Calculated properties

tetragonal VWGe2Si2 (space group P4mm) | PBEsol+DMFT | maximum PM-phase persistent d-shell moment 0.188 μ_B | maximum equal-time d-shell moment 1.842 μ_B | quasiparticle mass enhancement 1.142
tetragonal CaPdNiP2 (space group I-4m2), +3.6% uniaxial strain along [001], other dimensions held | r2SCAN | frequency of the lowest Γ-point optical mode (negative values denote imaginary frequencies) 75.15 cm⁻¹